Computed values

- substitutional Cl on the O site in amorphous In-Ga-O (In:Ga = 3:1), averaged over sites, EF = CBM, ½Cl2 and ½O2 references: DD-PBE0 (remark: a learned potential made the glass; not checked against measurements; some sites trap no further electrons) formation energy (charge +1) 2.37 eV
- free-standing brookite TiO2(001) slab with 2 cation layers, indices in the a, b, c = 9.2, 5.4, 5.1 Å setting, adsorbate-free: r2SCAN+rVV10 (remark: not checked against measurements; these methods wrongly put other TiO2 phases below rutile) energy of the crystal that it was cut from relative to the bulk rutile (P42/mnm) phase -15.8 meV per cation
- a-SiC:H (42 at.% H, Si40C44H60), reaction Si-CH3 + HF → Si-F + CH4 of one molecule with one Si-CH3 bond, at one 1.89 Å bond picked for a low product, with the attacked Si bonded to 4 C, and the leaving C to 3 H and 1 Si at angles of 104°, 109° and 122° to the bond: r2SCAN+rVV10 (remark: the glass is a bond-switching model) zero-point correction to the energy of the molecule beside the bond before it reacts (relative to the free gas and the empty glass) 0.05 eV, zero-point correction to the transition-state energy (relative to the free gas and the empty glass) -0.02 eV, zero-point correction to the reaction energy (from the free gas and the empty glass, with the by-product removed to the gas) 0.03 eV
- amorphous SiO2 with 4.1 OH per nm², C atom (in C5H13O2Si; bonded to 2 H and 2 C) of the adsorbed product of the step O-H* + Si(nPr)(OMe)3 → O-Si(nPr)(OMe)2* + MeOH, coverage 0.69 per nm²: PBEsol ΔSCF on r2SCAN+rVV10 geometries (remark: not checked against measurements; one small patch, and a learned potential made the glass; the surface is metastable, as it has a lower form; the product may have lower forms) core-level C 1s binding-energy shift (relative to C bonded to 2 H and 2 C in gaseous Si(nPr)(OMe)3) 0.23 eV